compound, space group, system, method, remark, result
CHCCHC adsorbed on Ru(0001) precovered with 3.9 O per nm², -, 1.02 nm² cell, rev-vdW-DF2, this method missed its lab check on clean surfaces, ΔEf [CH4(g)/H2(g) reference] 4.47 eV; adsorption energy difference from the bare surface (positive if weaker) 0.78 eV
H atom adsorbed on Ir(111) at a CH3C precoverage of 3.9 nm⁻², -, slab area 1.03 × 10⁻¹⁴ cm² per cell, RPBE//rev-vdW-DF2, the same calculation in rev-vdW-DF2 missed its lab check on clean surfaces, formation energy with H2(g) as the reference state -0.28 eV; adsorption energy difference from the bare surface (positive if weaker) 0.10 eV
CH3CCHC(CH2)O adsorbed on Si-terminated NiSi2(111), -, -, rev-vdW-DF2, this method missed its lab check, "formation energy relative to CH4(g), H2O(g) and H2(g) 4.40 eV"
Mo((CH3)3CN)(N(CH3)2) adsorbed on Mo(321), -, -, rev-vdW-DF2, this method missed its lab check; a ligand is bound by another atom than usual, "energy of formation from Mo(s), CH4(g), NH3(g) and H2(g) 1.64 eV"
Cl_O in amorphous In-Ga-Zn-O (In:Ga:Zn = 1:2:1), -, "on O site, pre-defect bond distances to Ga/In/In = 1.86/2.06/2.16 Å, EC − EF = 0, w.r.t. ½Cl2 and ½O2", HISS, a learned potential made the glass; not checked against measurements; one site in one model; may include the glass's own relaxation, formation energy at charge +1 2.45 eV
incoming C atom adsorbed on Rh(111) with 4.0 C per nm² already on the surface, -, slab area 1.01 × 10⁻¹⁴ cm² per cell, RPBE//rev-vdW-DF2, the same calculation in rev-vdW-DF2 missed its lab check on clean surfaces, ΔEf [CH4(g)/H2(g) reference] 2.36 eV; adsorption energy difference from the bare surface (positive if weaker) 0.60 eV
amorphous indium zinc oxide (In:Zn = 1:5) with self-trapped holes forming a peroxide defect of charge +2, -, "on atoms within a few Å of an O site at the top of the valence band, originally bonded to Zn at 1.94 Å, Zn at 1.99 Å, Zn at 2.03 Å, Zn at 2.06 Å, Fermi level at the conduction band minimum, against the perfect film", r2SCAN, "a learned potential made the glass; not checked against measurements, and a related check on crystals missed; one site in one model; includes a lasting rearrangement of the glass; the holes would rather be in the valence band", formation energy at charge +2 2.86 eV
V_Si near the interface of a pseudomorphic Si0.5Ge0.5 epilayer on Si(001), -, "3.4 Å into the Si from interface 1, at a site bonded to 4 Si, Fermi level at the VBM of Si0.5Ge0.5, against Si", HISS, one site in one model; the defect moves or rebonds away from this site; not checked against measurements, formation energy of the defect with charge q = -1 5.16 eV
oxygen interstitial defect in amorphous In-Ga-Zn oxide of metal composition In:Ga:Zn = 3:2:1, -, "at a site where it rests at charge 0 as a peroxide ion, with O bonded to In at 2.35 Å, In at 2.38 Å, In at 2.44 Å, and O bonded to In at 2.13 Å, In at 2.17 Å, In at 2.43 Å, Fermi level at the conduction band minimum, against ½O2", r2SCAN, "a learned potential made the glass; not checked against measurements, and a related check on crystals missed; a single hole may be bound too weakly; one site in one model", formation energy at charge -1 0.10 eV
one added water molecule (whole or as two hydroxyls) in amorphous In-Ga oxide (In:Ga = 1:1), -, "at a site beside a void where it rests at charge 0 as two hydroxyls, with O bonded to In at 2.13 Å, In at 2.21 Å, and O bonded to In at 2.13 Å, In at 2.14 Å, Fermi level at the conduction band minimum, against water vapour", HISS, "a learned potential made the glass; not checked against measurements, and a related check on crystals missed; without dispersion; one site in one model", formation energy at charge 0 -0.76 eV
SiH2N(C(CH3)(NCH3))(CH3) adsorbed on Si-terminated IrSi(011) (axes b < a < c), -, -, r2SCAN+rVV10//rev-vdW-DF2, the same calculation in rev-vdW-DF2 missed its lab check, "reaction energy of formation from gaseous CH4, NH3, SiH4 and H2 1.25 eV"
MoP (molybdenum monophosphide), P-6m2, "neutral point defect V_P, chemical potentials bounded by the elemental phases or spontaneous vacancy formation, competing compounds not considered", RPBE on r2SCAN geometries, not checked against measurements, E_f (Mo-rich) 1.54 eV; E_f (P-rich) 2.80 eV
an interstitial O2 molecule in amorphous InGaZnO4, -, "at a site beside a void where it rests at charge 0 as a triplet O2 molecule, with O bonded to no metal, and O bonded to no metal, Fermi level at the conduction band minimum, against O2 gas", HISS, "a learned potential made the glass; not checked against measurements, and a related check on crystals missed; without dispersion; one site in one model; includes a lasting rearrangement of the glass", formation energy at charge -1 -0.67 eV; formation energy at charge -2 -1.48 eV
atomic H adsorbed on Si-terminated CoSi2(111), -, -, RPBE//rev-vdW-DF2, the same calculation in rev-vdW-DF2 missed its lab check, formation energy with H2(g) as the reference state -0.27 eV
AlH(acac) adsorbed on Al-terminated θ-CuAl2(001), -, acac: acetylacetonate, r2SCAN+rVV10//rev-vdW-DF2, the same calculation in rev-vdW-DF2 missed its lab check; the surface itself rearranges, "energy of formation from Al(s), CH4(g), H2O(g) and H2(g) 2.79 eV"
peroxide defect formed by hole self-trapping (charge state +2) in amorphous In-Ga-Zn-O (In:Ga:Zn = 10:1:1), -, "within a few Å of an O site at EV, initially d(O–Zn) = 1.99 Å and d(O–In) = 2.00, 2.05 Å, EF = EC, vs. pristine film", HISS, "a learned potential made the glass; not checked against measurements, and a related check on crystals missed; one site in one model; includes a lasting rearrangement of the glass", formation energy at charge +2 3.38 eV
"CH2CH adsorbate on TaSi2(10-12), Si-terminated", -, -, rev-vdW-DF2, this method missed its lab check, ΔEf [CH4(g)/H2(g) reference] 1.56 eV
atomic Si adsorbed on Si/Ti-terminated Ti5Si3(0001), -, -, RPBE//rev-vdW-DF2, the same calculation in rev-vdW-DF2 missed its lab check; the program warned about an electronic state, ΔEf [SiH4(g)/H2(g) reference] -0.10 eV
hydrogen interstitial close to the amorphous HfO2/amorphous SiO2 interface, -, "on the a-HfO2 side, 3.8 Å from interface 1, bonds: 1 O at charge +1, 3 Hf at charge -1, Fermi level at the valence band maximum of a-HfO2, chemical potential from H2 molecules", HSE06, one site in one model; not checked against measurements, formation energy of the defect with charge q = +1 -3.56 eV; formation energy of the defect with charge q = 0 2.48 eV; formation energy of the defect with charge q = -1 4.33 eV
MoF* on Si-terminated t-MoSi2(112), -, -, RPBE//rev-vdW-DF2, "the same calculation in rev-vdW-DF2 missed its lab check; some starts fell apart, so it may be short-lived", formation energy E_f with respect to solid molybdenum and gaseous HF and H2 -1.16 eV
F_O in amorphous In-Ga oxide (In:Ga = 1:5), -, "at an O site with original bond lengths of 1.84 and 1.87 Å (Ga–O) and 2.09 Å (In–O), EF at the CBM, relative to ½F2 and ½O2", HSE06, a learned potential made the glass; not checked against measurements; one site in one model, formation energy at charge -1 0.33 eV
Ta(N(CH3)2)4(NH2) adsorbed on N-terminated ε-TaN(10-11), -, -, rev-vdW-DF2, "this method missed its lab check; some starts fell apart, so it may be short-lived", "energy of formation from Ta(s), CH4(g), NH3(g) and H2(g) 2.66 eV"
C2 on Co/Si-terminated CoSi(100) with 13.7 preadsorbed Si atoms per nm², -, slab area 1.17 × 10⁻¹⁴ cm² per cell, RPBE//rev-vdW-DF2, "the same calculation in rev-vdW-DF2 missed its lab check on clean surfaces; the surface itself rearranges; the layer rearranges into a higher form than its reference, and a lower one may exist", ΔEf [CH4(g)/H2(g) reference] 4.83 eV; adsorption energy difference from the bare surface (positive if weaker) 0.30 eV